Calculated properties

K2Si4O9 (P63/m) by r2SCAN -> formation energy -2.9 eV per atom; vs measured: K2Si4O9 (phase not stated): formation enthalpy -4315.8 kJ/mol (298 K)
V4C3 (Cmmm) by r2SCAN -> calculated band gap 0.0 eV
K3GaF6 (Fm-3m) by diffusion Monte Carlo on cohesion (with LDA's fixed nodes) -> cohesive energy by diffusion Monte Carlo 4.20 eV per atom
tetragonal AlCoFe₆ (P4/mmm) by r2SCAN -> bulk modulus 174 GPa